(001)-oriented tetragonal Ag2Be17S18 surface in P-421m by r2SCAN meta-GGA → specific surface energy 0.8 J/m^2
(210)-oriented tetragonal Ta5Sb4 surface in I4/m by r2SCAN meta-GGA (remark: perhaps lowered by a distortion) → specific surface energy 1.0 J/m^2
V3CAs in Cmcm, (130) surface by r2SCAN meta-GGA → specific surface energy 1.4 J/m^2
(101)-oriented tetragonal ZnBe4Se5 surface in I-4m2 by r2SCAN meta-GGA → specific surface energy 0.6 J/m^2
(NO)(BF4) in P212121, (210) surface by r²SCAN+D3 → specific surface energy 0.2 J/m^2
(110)-oriented orthorhombic Na2Li2B2O5 surface in Cmcm, terminated at a different atomic plane by r2SCAN meta-GGA (remark: may be polar) → specific surface energy 0.9 J/m^2
(10-1)-oriented monoclinic KSbP2S6 surface in P21 by r2SCAN meta-GGA → specific surface energy 0.1 J/m^2
(11-24)-oriented hexagonal CaPo surface in P63/mmc by r2SCAN meta-GGA → specific surface energy 0.5 J/m^2
(10-14)-oriented rhombohedral YAu8Sc7S16 surface in R-3m by r2SCAN meta-GGA → specific surface energy 0.9 J/m^2
(110)-oriented cubic Sr4Re6O19 surface in I23 by r2SCAN meta-GGA → specific surface energy 1.0 J/m^2
rock-salt GeSe in Fm-3m, (210) surface by r2SCAN meta-GGA (remark: perhaps lowered by a distortion) → specific surface energy 0.2 J/m^2
(110)-oriented tetragonal Ta5As4 surface in I4/m by r2SCAN meta-GGA → specific surface energy 1.0 J/m^2